Computed values

Calculations on the reaction N-H* + TiI4 → N-TiI3* + HI on amorphous Si3N4 with 4.3×10¹⁴ cm⁻² NH2 and 4.3×10¹⁴ cm⁻² NH (1.16 nm² cell, gas at 10 Pa) with transition-state theory on optB88-vdW//r²SCAN+rVV10 (remark: r2SCAN+rVV10 missed its lab check on sticking probabilities; its edge-sharing tetrahedra may be unusually reactive; one patch of a glass that a learned potential made; other bonds change too; the adsorbed by-product has given its proton to another atom; the slab has a lower form) yield a common logarithm of the net per-site reaction rate in s⁻¹ at 150 °C, competition from other reactions ignored of 4.0, a common logarithm of the net per-site reaction rate in s⁻¹ at 250 °C, competition from other reactions ignored of 3.8, a common logarithm of the net per-site reaction rate in s⁻¹ at 350 °C, competition from other reactions ignored of 3.1 and a common logarithm of the net per-site reaction rate in s⁻¹ at 450 °C, competition from other reactions ignored of 2.4.
With transition-state theory on ωB97M-V//r²SCAN+rVV10, we obtain for the reaction O-H* + HfCp2Cl2 → O-Hf(C5H5)2Cl* + HCl (HfCp2Cl2 = dichlorobis(cyclopentadienyl)hafnium) at a full inhibitor layer of (dimethylamino)trimethylsilane (bound by SiMe3(NMe2) + H* → SiC3H9* + C2H7N; 2.8 per nm²), less one molecule per cell, on amorphous SiO2 with 4.1 OH per nm² (1.45 nm² cell, gas at 10 Pa) (remark: not checked against measurements; one patch of a glass that a learned potential made; the slab has a lower form; with estimated vibrations) a common logarithm of the net per-site reaction rate in s⁻¹ at 150 °C, competition from other reactions ignored of -8.6, a common logarithm of the net per-site reaction rate in s⁻¹ at 250 °C, competition from other reactions ignored of -7.3 and a common logarithm of the net per-site reaction rate in s⁻¹ at 350 °C, competition from other reactions ignored of -6.4.
Calculations on the reaction Ru(tmm)(CO)3 → Ru(tmm)(CO)2* + CO (Ru(tmm)(CO)3 = tricarbonyl(trimethylenemethane)ruthenium) at a full inhibitor layer of trimethoxy(propyl)silane (bound by Si(nPr)(OMe)3 + H* → SiC5H13O2* + CH4O; 1.6 per nm²), less one molecule per cell, on a-Ta2O5 (4.7 OH/nm²) (1.27 nm² cell, gas at 10 Pa) with transition-state theory on optB88-vdW//r²SCAN+rVV10 (remark: not checked against measurements; an unconfirmed saddle; one patch of a glass that a learned potential made; the slab has a lower form; with estimated vibrations) yield a common logarithm of the net per-site reaction rate in s⁻¹ at 150 °C, competition from other reactions ignored of -10.0, a common logarithm of the net per-site reaction rate in s⁻¹ at 250 °C, competition from other reactions ignored of -8.2 and a common logarithm of the net per-site reaction rate in s⁻¹ at 350 °C, competition from other reactions ignored of -7.0.
Calculations on the reaction Hf(NMe2)4 → C8H23HfN4* + H* (by C-H scission; Hf(NMe2)4 = tetrakis(dimethylamido)hafnium) at a full inhibitor layer of chlorotrimethylsilane (bound by SiMe3Cl → SiC3H9* + Cl*; 2.0 per nm²) on bare W(110) (1.48 nm² cell, gas at 10 Pa) with transition-state theory on r²SCAN+rVV10 (remark: not checked against measurements; a product has no bond to the surface, and might desorb; assumes that the H is carried off; the inhibitors move aside, over an unknown barrier; with estimated vibrations) yield a common logarithm of the net per-site reaction rate in s⁻¹ at 150 °C, competition from other reactions ignored of -5.2, a common logarithm of the net per-site reaction rate in s⁻¹ at 250 °C, competition from other reactions ignored of -5.5 and a common logarithm of the net per-site reaction rate in s⁻¹ at 350 °C, competition from other reactions ignored of -5.7.
With transition-state theory on rev-vdW-DF2//r²SCAN+rVV10, we obtain for the reaction Ru(EtCp)(NC4H4) → Ru(EtCp)* + NC4H4* (Ru(EtCp)(NC4H4) = (ethylcyclopentadienyl)(pyrrolyl)ruthenium) at a full inhibitor layer of butanethiol (bound by BuSH → C4H9S* + ½ H2; 5.7 per nm²) on bare Ru(0001) surface (1.57 nm² cell, gas at 10 Pa) (remark: not checked against measurements; from a constrained structure, not a true saddle; the final products' energy is unknown; the inhibitors move aside, over an unknown barrier; with estimated vibrations) a common logarithm of the net per-site reaction rate in s⁻¹ at 150 °C, competition from other reactions ignored of -67.5, a common logarithm of the net per-site reaction rate in s⁻¹ at 250 °C, competition from other reactions ignored of -54.8 and a common logarithm of the net per-site reaction rate in s⁻¹ at 350 °C, competition from other reactions ignored of -46.2.
Calculations on the reaction Cl* + SiH4 → H* + SiH3Cl on Cl-terminated Si0.5Ge0.5(100)-(2×1) (one Cl per dimer atom) (1.22 nm² cell, gas at 10 Pa) with transition-state theory on HSE06-D3(BJ)//r²SCAN+rVV10 (remark: r2SCAN+rVV10 missed its lab check on sticking probabilities; one random arrangement of the alloy) yield a common logarithm of the net per-site reaction rate in s⁻¹ at 150 °C, competition from other reactions ignored of -11.9, a common logarithm of the net per-site reaction rate in s⁻¹ at 250 °C, competition from other reactions ignored of -9.3, a common logarithm of the net per-site reaction rate in s⁻¹ at 350 °C, competition from other reactions ignored of -7.5 and a common logarithm of the net per-site reaction rate in s⁻¹ at 450 °C, competition from other reactions ignored of -6.1.
Calculations on the reaction O-[C2H5]* + MoO2Cl2 → O-MoOCl2(O[C2H5])* at a full inhibitor layer of iodoethane (bound by EtI + H* → C2H5* + HI; 4.5 per nm²), less one molecule per cell, on amorphous Al2O3 with 7.2 OH per nm² (1.11 nm² cell, gas at 10 Pa) with transition-state theory on rev-vdW-DF2//r²SCAN+rVV10 (remark: not checked against measurements; one patch of a glass that a learned potential made; the slab has a lower form; with estimated vibrations) yield a common logarithm of the net per-site reaction rate in s⁻¹ at 250 °C, competition from other reactions ignored of -16.2, a common logarithm of the net per-site reaction rate in s⁻¹ at 400 °C, competition from other reactions ignored of -12.8 and a common logarithm of the net per-site reaction rate in s⁻¹ at 550 °C, competition from other reactions ignored of -10.6.
With transition-state theory on rev-vdW-DF2//r²SCAN+rVV10, we obtain for the reaction N-H* + HfCp(NMe2)3 → N-Hf(NMe2)3* + CpH (HfCp(NMe2)3 = (cyclopentadienyl)tris(dimethylamido)hafnium) on AlN(0001) with 3/4 ML NH2 and 1/4 ML NH3 on the top-layer Al atoms (1.00 nm² cell, gas at 10 Pa) (remark: this method missed its lab check on sticking probabilities; a lower path may exist; other bonds change too; the polar slab has an unscreened field; with estimated vibrations) a common logarithm of the net per-site reaction rate in s⁻¹ at 150 °C, competition from other reactions ignored of -33.6, a common logarithm of the net per-site reaction rate in s⁻¹ at 250 °C, competition from other reactions ignored of -28.0, a common logarithm of the net per-site reaction rate in s⁻¹ at 350 °C, competition from other reactions ignored of -24.2 and a common logarithm of the net per-site reaction rate in s⁻¹ at 450 °C, competition from other reactions ignored of -21.4.